Calculated properties

HSE12s run on Ru2VNb in P4/mmm, tetragonal finished: volume = 14.4 Å³/atom
DFT-HSE06 run on Sc6AlN7 in Immm, +0.8% biaxial strain in the (001) plane finished: lattice constant a = 3.152 Å, lattice constant b = 4.496 Å, lattice constant c = 21.82 Å, density = 4.241 g/cm³, mean distance to the nearest neighbour = 2.198 Å, shortest distance from N to its first shell of neighbours = 2.131 Å